Computed values

formula & space group & system & functional & result \\
\hline
Au2 Cl1 F3 & #5 & - & rev-vdW-DF2 & D(E) averaged from about 0.2 eV below to about 0.2 eV above E_F 0.317 states/eV per atom \\
Cr4 Mo3 Nb2 & #164 & - & PBEsol & D(E) averaged from about 0.2 eV below to about 0.2 eV above E_F 0.581 states/eV per atom \\
Cd3 S3 Se1 Sn1 & #123 & - & r2SCAN & D(E) averaged from about 0.2 eV below to about 0.2 eV above E_F 0.140 states/eV per atom \\
N1 Zn4 & #221 & - & r2SCAN & D(E) averaged from about 0.2 eV below to about 0.2 eV above E_F 0.302 states/eV per atom \\
Mn2S3 & R-3c & - & AM05 & D(E) averaged from about 0.2 eV below to about 0.2 eV above E_F 0.576 states/eV per atom; max. atomic spin moment m_s 2.140 μ_B \\
Bi4 Ta3 & #139 & - & HSE06 & D(E) averaged from about 0.2 eV below to about 0.2 eV above E_F 0.598 states/eV per atom \\
Co3 Ti1 & #221 & using the ZrCo3 cell parameters & PBEsol & D(E) averaged from about 0.2 eV below to about 0.2 eV above E_F 1.169 states/eV per atom; ⟨v_F⟩ 2.275 10⁵ m/s; electron spin polarization in an energy window around E_F -86.71 %; Hill shear modulus 67.87 GPa; VRH Young's modulus 173.1 GPa; single-crystal elastic constant C11 184.8 GPa \\
Cu2 Ge1 V1 & #139 & -1% strain applied along the [110] axis & PBEsol & D(E) averaged from about 0.2 eV below to about 0.2 eV above E_F 0.854 states/eV per atom; ⟨v_F⟩ 3.246 10⁵ m/s; strain-induced change in total energy 1.136 meV per atom; uniaxial normal stress (compression negative) -2.739 GPa \\
ordered LuTe0.5S0.5 & #166 & - & PBEsol & D(E) averaged from about 0.2 eV below to about 0.2 eV above E_F 0.349 states/eV per atom; ⟨v_F⟩ 3.954 10⁵ m/s \\
HfTaWN3 & P3m1 & - & LDA & D(E) averaged from about 0.2 eV below to about 0.2 eV above E_F 0.396 states/eV per atom \\
PbGeSi & P-3m1 & on the lattice of SnGeSi & PBEsol & D(E) averaged from about 0.2 eV below to about 0.2 eV above E_F 0.392 states/eV per atom \\
Co1 La6 Sn2 & #189 & +1.5% equibiaxial strain in (0001) & HSE06 & D(E) averaged from about 0.2 eV below to about 0.2 eV above E_F 1.012 states/eV per atom; strain-induced change in total energy 3.253 meV per atom; avg. in-plane stress (+ = tension) 1.133 GPa \\
Ti4TaCrB4 & P3m1 & - & HISS & D(E) averaged from about 0.2 eV below to about 0.2 eV above E_F 0.277 states/eV per atom; electron spin polarization in an energy window around E_F -25.47 %; max. atomic spin moment m_s 3.205 μ_B \\
Al2 Fe1 Mg1 Rh4 & #123 & - & LDA & D(E) averaged from about 0.2 eV below to about 0.2 eV above E_F 0.239 states/eV per atom; electron spin polarization in an energy window around E_F 5.81 %; max. atomic spin moment m_s 3.090 μ_B \\
Fe1 Hf3 Rh2 & #123 & - & AM05 & D(E) averaged from about 0.2 eV below to about 0.2 eV above E_F 0.833 states/eV per atom; electron spin polarization in an energy window around E_F 11.66 %; max. atomic spin moment m_s 0.907 μ_B \\
2H-TaS2 & - & -0.5% equibiaxial strain in (0001) & r2SCAN+D3(BJ) & D(E) averaged from about 0.2 eV below to about 0.2 eV above E_F 0.746 states/eV per atom; strain-induced change in total energy 0.829 meV per atom; avg. in-plane stress (+ = tension) -1.495 GPa \\
Al2 La1 Pt2 & #129 & - & SCAN & D(E) averaged from about 0.2 eV below to about 0.2 eV above E_F 0.749 states/eV per atom \\
Re4 Ta2 W1 & #12 & - & r2SCAN+SOC & D(E) averaged from about 0.2 eV below to about 0.2 eV above E_F 0.626 states/eV per atom \\
MnP-type ZrTe & Pnma & at 2 GPa & HSE12s & D(E) averaged from about 0.2 eV below to about 0.2 eV above E_F 0.313 states/eV per atom \\
Ni1 Si1 Zr1 & #189 & using the ZrRuSi cell parameters & r2SCAN & D(E) averaged from about 0.2 eV below to about 0.2 eV above E_F 0.435 states/eV per atom \\
Au1 Cu1 Sn1 & #139 & +1.2% strain applied along the [100] axis & HSE06 & D(E) averaged from about 0.2 eV below to about 0.2 eV above E_F 0.246 states/eV per atom; strain-induced change in total energy 0.784 meV per atom; uniaxial normal stress (compression negative) 1.188 GPa \\
Ag1 Pd1 Tl1 Zr1 & #216 & - & LAK & D(E) averaged from about 0.2 eV below to about 0.2 eV above E_F 0.349 states/eV per atom; ⟨v_F⟩ 5.303 10⁵ m/s \\
Al4 Co1 Cu1 Pt2 & #65 & - & PBEsol & D(E) averaged from about 0.2 eV below to about 0.2 eV above E_F 0.414 states/eV per atom \\
N3 Nb1 Ti2 & #71 & -3% equibiaxial strain in (010) & BLYP & D(E) averaged from about 0.2 eV below to about 0.2 eV above E_F 0.431 states/eV per atom \\
IrCo4Ni3 & C2/m & - & SOGGA & D(E) averaged from about 0.2 eV below to about 0.2 eV above E_F 1.189 states/eV per atom; electron spin polarization in an energy window around E_F -60.18 %; max. atomic spin moment m_s 1.788 μ_B \\
Cu1 Ge2 Ni1 Sc1 & #119 & - & LDA & D(E) averaged from about 0.2 eV below to about 0.2 eV above E_F 0.419 states/eV per atom \\
In1 La1 O6 Pt1 & #149 & - & r2SCAN & D(E) averaged from about 0.2 eV below to about 0.2 eV above E_F 0.811 states/eV per atom \\
Ag1 Au4 Ba2 Sb3 & #115 & +1.5% strain applied along the [110] axis & HSE06 & D(E) averaged from about 0.2 eV below to about 0.2 eV above E_F 0.227 states/eV per atom \\
Al1 C2 Li1 Nb4 & #187 & using the Nb4ZnAlC2 cell parameters & optB88-vdW & D(E) averaged from about 0.2 eV below to about 0.2 eV above E_F 0.613 states/eV per atom \\
Cu2 Hg1 Pb1 S2 Se2 & #42 & using the Cu2HgGeS2Se2 cell parameters & PBEsol & D(E) averaged from about 0.2 eV below to about 0.2 eV above E_F 0.175 states/eV per atom \\
Mo1 Rh8 & #139 & - & PBEsol & D(E) averaged from about 0.2 eV below to about 0.2 eV above E_F 0.999 states/eV per atom \\
Pd1 Se1 Te1 & #31 & - & LDA & D(E) averaged from about 0.2 eV below to about 0.2 eV above E_F 0.593 states/eV per atom \\